Calculated properties

At the r²SCAN ΔSCF on r²SCAN+rVV10 geometries level, a surface Cu atom (bonded to 9 Cu, and to S of the adsorbate; level with the adsorbate-free surface's top heavy atom) beside intact adsorbed SO2 on adsorbate-free Cu(111) (coverage 1.14 per nm²) shows an E$_B$(Cu 2p3/2) (E$_F$ = 0, calibrated to one experimental line) of 932.98 eV, a XPS chemical shift of Cu 2p3/2 from the substrate component of 0.18 eV, an initial-state component of the Cu 2p3/2 binding energy shift with respect to the substrate line of 0.35 eV and a final-state contribution to the Cu 2p3/2 core-level shift relative to the substrate peak of -0.17 eV.